Task: estimate the RPBE//rev-vdW-DF2 result for PF2O adsorbed on Rh(100) (remark: the same calculation in rev-vdW-DF2 missed its lab check).
Answer: energy of formation from H<sub>2</sub>O(g), PH<sub>3</sub>(g), HF(g) and H<sub>2</sub>(g) -1.94 eV

Q: What does ωB97M-V/SMD//B3LYP-D4 give for the fourth transition state in the aqueous cleavage of the Si-Ge bond of Si(OH)3-GeH3 (a cluster model of SiGe) by water (helped by NH3) (3 further explicit waters, etchant at 1 mol/L, associative path; at this point: H transfer)?
A: The IAO-derived charge of the silicon center is 1.92 e and the leaving-germanium IAO charge is -0.14 e.

Task: estimate the RPBE result for a single palladium atom on the (100) face of silver (remark: the same calculation in r2SCAN+rVV10 missed its lab check on barriers).
Answer: hopping diffusion barrier E<sub>hop</sub> along the lowest-barrier direction 0.700 eV and E<sub>a</sub> (exchange mechanism, adatom with surface atom) 0.490 eV

Q: What does HSE06 on r²SCAN geometries give for Se-doped InAlP<sub>2</sub> (P4̅m2), 6.25% Se_P, 1.4×10²¹ cm⁻³ (periodically doped ordered alloy, neutral impurities, r2SCAN cell parameters from before doping, excluding SOC) (remark: not checked against measurements)?
A: The doping-induced shift of the lowest level of the split conduction band edge is -0.319 eV, the spectral weight carried by the lowest level arising from the conduction-band-edge splitting is 43 %, the dopant-induced shift of the second-lowest CBM sublevel is 0.033 eV and the spectral weight of the second-lowest level of the split conduction band edge is 51 %.